Within PBEsol on HSE06 geometries, a nickel-for-aluminum substitution in 2H-AlN (charge 0, spin 3/2, about C3v symmetry, nucleus: N with 3 Al at 1.88 Å and 1 Ni at 1.95 Å, 1.95 Å from the atom with the most spin, mean of 4 alike) is found to have an isotropic ¹⁴N hyperfine coupling a of 6.61 MHz, an axial ¹⁴N hyperfine coupling b (A∥ = a + 2b) of 2.64 MHz, a quadrupole coupling eQVzz/h of ¹⁴N of 1.35 MHz and a net spin on the atom (in its Voronoi cell) of 0.247 electrons.

Within PBEsol on HSE06 geometries, an aluminum-for-boron substitution neighboring a boron antisite on the nitrogen site in h-BN (at the measured lattice, charge +1, spin 1/2, about Cs symmetry, nucleus: N with 3 B at 1.51 Å and 1 Al at 1.99 Å, 3.87 Å from the atom with the most spin) is found to have an isotropic ¹⁴N hyperfine coupling a of 3.02 MHz, an axial ¹⁴N hyperfine coupling b (A∥ = a + 2b) of 0.66 MHz, a quadrupole coupling eQVzz/h of ¹⁴N of 0.38 MHz and a net spin on the atom (in its Voronoi cell) of 0.011 electrons.